First-principles data

PBEsol on HSE06 geometries run on beta-silicon nitride, Mg atom occupying a Si lattice site (Mg(Si)), charge 0, spin 1, about Cs symmetry, nucleus: N with 2 Si at 1.73 to 1.74 Å and 1 Mg at 1.98 Å, with the most spin finished: isotropic ¹⁴N hyperfine coupling a = 6.69 MHz, axial ¹⁴N hyperfine coupling b (A∥ = a + 2b) = 12.9 MHz, quadrupole coupling eQVzz/h of ¹⁴N = 3.29 MHz, net spin on the atom (in its Voronoi cell) = 0.540 electrons